CClSb [I4mm, No. 107], at 1.5 gigapascals | PBEsol+D3(BJ) | elastic constant C11: 14.60 GPa | elastic constant C12: 21.91 GPa | elastic constant C13: 4.63 GPa | elastic constant C33: 59.59 GPa | elastic constant C44: -6.67 GPa
CdIn2HfO6 [P-6m2, No. 187] | SevenNet-0 (machine-learned potential) | elastic constant C11: 179.5 GPa | elastic constant C12: 202.0 GPa | elastic constant C13: 81.94 GPa | elastic constant C33: 131.9 GPa | elastic constant C44: 37.88 GPa
Au5Zn4Si [P4/mmm] | PET-OMat-S (machine-learned potential) | elastic constant C11: 104.9 GPa | elastic constant C12: 105.2 GPa | elastic constant C13: 106.6 GPa | elastic constant C33: 116.3 GPa | elastic constant C44: 22.73 GPa
Co5Al4Pb [P4/mmm, No. 123] | PET-OMat-S (machine-learned potential) | elastic constant C11: 223.1 GPa | elastic constant C12: 108.5 GPa | elastic constant C13: 86.95 GPa | elastic constant C33: 224.4 GPa | elastic constant C44: -93.50 GPa
CeAg3Sb2 [P-3m1, No. 164] | SevenNet-0 (machine-learned potential) | elastic constant C11: 105.1 GPa | elastic constant C12: 59.52 GPa | elastic constant C13: 49.17 GPa | elastic constant C33: 76.97 GPa | elastic constant C44: 9.78 GPa
InBN2 [P3m1, No. 156] | PET-OMat-S (machine-learned potential) (remark: doubtful: the cell is unstable against strain in DFT) | elastic constant C11: -87.32 GPa | elastic constant C12: 412.1 GPa | elastic constant C13: 101.5 GPa | elastic constant C33: 491.1 GPa | elastic constant C44: 43.48 GPa
KMoBr6 [R-3m, No. 166] | MACE-MPA-0 (machine-learned potential) (remark: doubtful: it relaxed to a cell whose proportions differ from the given one's by over 8%) | elastic constant C11: 4.77 GPa | elastic constant C12: 7.12 GPa | elastic constant C13: 8.34 GPa | elastic constant C33: 22.10 GPa | elastic constant C44: 3.83 GPa
BePb3S4 [R-3m, No. 166] | PET-OMAD-S (machine-learned potential) | elastic constant C11: 38.72 GPa | elastic constant C12: 91.92 GPa | elastic constant C13: 50.75 GPa | elastic constant C33: 127.9 GPa | elastic constant C44: 37.85 GPa
AuVF6 [R-3] | PBEsol (remark: doubtful: the cell is unstable against strain in DFT) | elastic constant C11: 19.40 GPa | elastic constant C12: 17.04 GPa | elastic constant C13: 16.39 GPa | elastic constant C33: 29.72 GPa | elastic constant C44: -3.11 GPa
LiMgAu8Zn2Ga4 [I4/mmm] | MACE-MPA-0 (machine-learned potential) | elastic constant C11: 86.00 GPa | elastic constant C12: 88.11 GPa | elastic constant C13: 84.24 GPa | elastic constant C33: 94.02 GPa | elastic constant C44: 17.61 GPa
LaCuF4 [P4/mmm, No. 123] | PBEsol+U+D3(BJ) | elastic constant C11: 159.3 GPa | elastic constant C12: 70.40 GPa | elastic constant C13: 51.89 GPa | elastic constant C33: 139.1 GPa | elastic constant C44: -0.49 GPa
Ni8AuInSn2 [P3m1, No. 156] | MACE-MPA-0 (machine-learned potential) | elastic constant C11: 231.3 GPa | elastic constant C12: 129.4 GPa | elastic constant C13: 107.0 GPa | elastic constant C33: 187.7 GPa | elastic constant C44: 18.43 GPa
Sc2Bi2TeSe [P4mm] | PET-OMAD-S (machine-learned potential) | elastic constant C11: 105.4 GPa | elastic constant C12: 72.00 GPa | elastic constant C13: 32.63 GPa | elastic constant C33: 110.5 GPa | elastic constant C44: -20.98 GPa
BaIn6Sn2 [P4/mmm, No. 123] | PBEsol | elastic constant C11: 37.73 GPa | elastic constant C12: 42.91 GPa | elastic constant C13: 35.71 GPa | elastic constant C33: 60.72 GPa | elastic constant C44: 11.65 GPa
BaMgPH [P4/nmm], on the lattice of BaMgAsH | SevenNet-0 (machine-learned potential) | elastic constant C11: 82.04 GPa | elastic constant C12: 21.15 GPa | elastic constant C13: 16.90 GPa | elastic constant C33: -25.29 GPa | elastic constant C44: 16.43 GPa
MgZnGa [I4mm, No. 107] | PET-OMat-S (machine-learned potential) (remark: doubtful: it relaxed to a cell whose proportions differ from the given one's by over 8%) | elastic constant C11: 45.43 GPa | elastic constant C12: 50.25 GPa | elastic constant C13: 41.39 GPa | elastic constant C33: 67.39 GPa | elastic constant C44: 6.76 GPa
AgCN (silver cyanide) [R3m, No. 160] | MACE-MPA-0+D3(BJ) (machine-learned potential) | elastic constant C11: 8.00 GPa | elastic constant C12: 7.49 GPa | elastic constant C13: 13.56 GPa | elastic constant C33: 395.0 GPa | elastic constant C44: -2.28 GPa
Nb3Co3Cu4 [P3m1, No. 156] | PET-OMat-S (machine-learned potential) | elastic constant C11: 170.3 GPa | elastic constant C12: 180.4 GPa | elastic constant C13: 92.64 GPa | elastic constant C33: 257.5 GPa | elastic constant C44: 46.62 GPa
CsNbO3 (cesium niobate) [R3m, No. 160] | HSE06 (remark: doubtful: the cell is unstable against strain in DFT) | elastic constant C11: 130.8 GPa | elastic constant C12: 35.88 GPa | elastic constant C13: 3.10 GPa | elastic constant C33: 138.3 GPa | elastic constant C44: 1.94 GPa
Ti7Ru [I4/mmm, No. 139] | PET-OMat-S (machine-learned potential) | elastic constant C11: 155.2 GPa | elastic constant C12: 101.0 GPa | elastic constant C13: 97.60 GPa | elastic constant C33: 145.2 GPa | elastic constant C44: -13.72 GPa
Ta2Cd [I4/mmm, No. 139] | HSE06 (remark: doubtful: differences from other cells or methods may come from unequal k-meshes, smearings or other settings) | elastic constant C11: 171.6 GPa | elastic constant C12: 195.9 GPa | elastic constant C13: 105.6 GPa | elastic constant C33: 186.7 GPa | elastic constant C44: 114.8 GPa
Ba2TlNbO6 [R-3, No. 148] | r2SCAN | elastic constant C11: 1.39 GPa | elastic constant C12: 332.8 GPa | elastic constant C13: 95.51 GPa | elastic constant C33: 218.0 GPa | elastic constant C44: -46.44 GPa
VCu [Pm-3m, No. 221] | PBEsol (remark: doubtful: the cell is unstable against strain in DFT) | elastic constant C11: 173.3 GPa | elastic constant C12: 195.0 GPa | elastic constant C44: 90.83 GPa
Y2PN2 [I4/mmm, No. 139], with the lattice vectors of U2PN2 | MACE-MPA-0 (machine-learned potential) | elastic constant C11: 92.94 GPa | elastic constant C12: 60.81 GPa | elastic constant C13: 102.1 GPa | elastic constant C33: 124.0 GPa | elastic constant C44: -5.97 GPa
HfNb2Cu [P4/mmm, No. 123], with the lattice vectors of HfZr2Cu | PET-OMat-S (machine-learned potential) | elastic constant C11: 134.9 GPa | elastic constant C12: 56.62 GPa | elastic constant C13: 100.0 GPa | elastic constant C33: 102.2 GPa | elastic constant C44: 59.58 GPa
CsTcI6 [R-3m, No. 166] | PET-MAD-S 1.6 (machine-learned potential) | elastic constant C11: 21.38 GPa | elastic constant C12: 11.21 GPa | elastic constant C13: 7.19 GPa | elastic constant C33: 22.52 GPa | elastic constant C44: -2.67 GPa
Hf3TiO8 [I-42m] | PBEsol (remark: doubtful: the cell is unstable against strain in DFT) | elastic constant C11: 407.9 GPa | elastic constant C12: 179.5 GPa | elastic constant C13: 100.2 GPa | elastic constant C33: 326.8 GPa | elastic constant C44: 9.58 GPa
Ag3SeO3F3 [R3, No. 146] | SevenNet-0 (machine-learned potential) | elastic constant C11: 54.12 GPa | elastic constant C12: 77.56 GPa | elastic constant C13: 54.03 GPa | elastic constant C33: 55.68 GPa | elastic constant C44: -22.13 GPa
Fe2PtCoNi4 [P4/mmm, No. 123] | PBEsol | elastic constant C11: 303.9 GPa | elastic constant C12: 185.7 GPa | elastic constant C13: 181.6 GPa | elastic constant C33: 321.9 GPa | elastic constant C44: 148.0 GPa | Poisson's ratio ν_H in the Hill approximation: 0.296
TiRhAgAl [I-4m2, No. 119] | PBEsol (remark: doubtful: the cell is unstable against strain in DFT) | elastic constant C11: 164.6 GPa | elastic constant C12: 187.4 GPa | elastic constant C13: 135.4 GPa | elastic constant C33: 222.6 GPa | elastic constant C44: 26.48 GPa
Au12Zn3Sn [P4/mmm, No. 123] | PET-OMAD-S (machine-learned potential) | elastic constant C11: 156.5 GPa | elastic constant C12: 132.5 GPa | elastic constant C13: 129.6 GPa | elastic constant C33: 147.5 GPa | elastic constant C44: -0.12 GPa
La3Ni2 [I4/mmm, No. 139] | SevenNet-l3i5 (machine-learned potential) | elastic constant C11: 87.12 GPa | elastic constant C12: 33.01 GPa | elastic constant C13: 34.95 GPa | elastic constant C33: 70.43 GPa | elastic constant C44: -7.24 GPa